DFT results

La<sub>4</sub>AuGa<sub>3</sub> in Pmm2 / DFT-r2SCAN / unscreened plasma energy of the conduction electrons: 2.45 eV / minimum Drude plasma frequency over polarization directions: 1.97 eV / position of the lowest plasmon resonance: 12.28 eV / localised surface plasmon Q factor (−ε<sub>1</sub>/ε<sub>2</sub>) for 633 nm light: 0.06 / α<sub>s</sub> (opaque sample): 44 % / fraction of daylight transmitted by a 10-nm-thick film: 25 %
SrRh<sub>2</sub>Zn<sub>9</sub> in I4<sub>1</sub>/amd / DFT-r2SCAN / unscreened plasma energy of the conduction electrons: 3.73 eV / minimum Drude plasma frequency over polarization directions: 3.67 eV / position of the lowest plasmon resonance: 12.29 eV / localised surface plasmon Q factor (−ε<sub>1</sub>/ε<sub>2</sub>) for 633 nm light: 0.48 / α<sub>s</sub> (opaque sample): 31 % / fraction of daylight transmitted by a 10-nm-thick film: 25 %
Sr3Cu4Ga2 in C2/m / DFT-r2SCAN / unscreened plasma energy of the conduction electrons: 3.44 eV / minimum Drude plasma frequency over polarization directions: 1.82 eV / position of the lowest plasmon resonance: 3.18 eV / transparency bandwidth above the plasmon resonance: 0.00 eV / localised surface plasmon Q factor (−ε<sub>1</sub>/ε<sub>2</sub>) for 633 nm light: 0.67 / α<sub>s</sub> (opaque sample): 37 %
MgTaRhIr in F-43m / DFT-r2SCAN / unscreened plasma energy of the conduction electrons: 4.51 eV / position of the lowest plasmon resonance: 16.69 eV / α<sub>s</sub> (opaque sample): 48 % / fraction of daylight transmitted by a 10-nm-thick film: 30 % / ⟨ε<sub>2</sub>^inter⟩ (800–2500 nm): 27
Fe<sub>6</sub>GaGe in P-6m2 / DFT-r2SCAN / unscreened plasma energy of the conduction electrons: 4.53 eV / minimum Drude plasma frequency over polarization directions: 4.04 eV / position of the lowest plasmon resonance: 18.31 eV / localised surface plasmon Q factor (−ε<sub>1</sub>/ε<sub>2</sub>) for 633 nm light: 0.03 / α<sub>s</sub> (opaque sample): 39 % / fraction of daylight transmitted by a 10-nm-thick film: 21 %
ZrPdZn in P-62m / DFT-r2SCAN / unscreened plasma energy of the conduction electrons: 3.42 eV / minimum Drude plasma frequency over polarization directions: 2.73 eV / position of the lowest plasmon resonance: 13.28 eV / localised surface plasmon Q factor (−ε<sub>1</sub>/ε<sub>2</sub>) for 633 nm light: 0.05 / α<sub>s</sub> (opaque sample): 41 % / fraction of daylight transmitted by a 10-nm-thick film: 21 %
V<sub>6</sub>CrSi in Pm-3 / DFT-r2SCAN / unscreened plasma energy of the conduction electrons: 2.35 eV / position of the lowest plasmon resonance: 21.44 eV / localised surface plasmon Q factor (−ε<sub>1</sub>/ε<sub>2</sub>) for 633 nm light: 0.13 / α<sub>s</sub> (opaque sample): 34 % / fraction of daylight transmitted by a 10-nm-thick film: 14 % / ⟨ε<sub>2</sub>^inter⟩ (800–2500 nm): 76
Pd<sub>8</sub>Au<sub>2</sub>Te in C2/m / DFT-r2SCAN / unscreened plasma energy of the conduction electrons: 4.03 eV / minimum Drude plasma frequency over polarization directions: 3.70 eV / localised surface plasmon Q factor (−ε<sub>1</sub>/ε<sub>2</sub>) for 633 nm light: 0.45 / α<sub>s</sub> (opaque sample): 34 % / fraction of daylight transmitted by a 10-nm-thick film: 24 % / width of the hyperbolic region: 0.00 eV
Ti<sub>3</sub>CS in Cmcm / DFT-r2SCAN / unscreened plasma energy of the conduction electrons: 2.92 eV / minimum Drude plasma frequency over polarization directions: 2.34 eV / localised surface plasmon Q factor (−ε<sub>1</sub>/ε<sub>2</sub>) for 633 nm light: 0.07 / α<sub>s</sub> (opaque sample): 42 % / fraction of daylight transmitted by a 10-nm-thick film: 26 % / ⟨ε<sub>2</sub>^inter⟩ (800–2500 nm): 47
Sc2Ni2Ga in C2/c / DFT-r2SCAN / unscreened plasma energy of the conduction electrons: 3.24 eV / minimum Drude plasma frequency over polarization directions: 2.43 eV / position of the lowest plasmon resonance: 14.06 eV / localised surface plasmon Q factor (−ε<sub>1</sub>/ε<sub>2</sub>) for 633 nm light: 0.16 / α<sub>s</sub> (opaque sample): 40 % / fraction of daylight transmitted by a 10-nm-thick film: 27 %
MoFeP2 in P63/mmc / DFT-r2SCAN / unscreened plasma energy of the conduction electrons: 3.18 eV / minimum Drude plasma frequency over polarization directions: 2.03 eV / position of the lowest plasmon resonance: 22.39 eV / α<sub>s</sub> (opaque sample): 51 % / fraction of daylight transmitted by a 10-nm-thick film: 27 % / width of the hyperbolic region: 0.00 eV
Sr<sub>2</sub>Pt<sub>3</sub>ZnAl<sub>4</sub> in P-4m2 / DFT-r2SCAN / unscreened plasma energy of the conduction electrons: 4.68 eV / minimum Drude plasma frequency over polarization directions: 3.24 eV / position of the lowest plasmon resonance: 13.48 eV / localised surface plasmon Q factor (−ε<sub>1</sub>/ε<sub>2</sub>) for 633 nm light: 0.78 / α<sub>s</sub> (opaque sample): 30 % / fraction of daylight transmitted by a 10-nm-thick film: 31 %